* 4H-SiC(000-1):H surface, neutral As atom on Si's site, 0.98 nm² surface cell: HSE06-D3(BJ)//r2SCAN+rVV10 (remark: r2SCAN+rVV10 missed its lab check; a state is metallic, and so sensitive to the k-mesh; its electronic state is in doubt) segregation energy from the sixth atomic layer to the fourth atomic layer (negative if favourable) 0.05 eV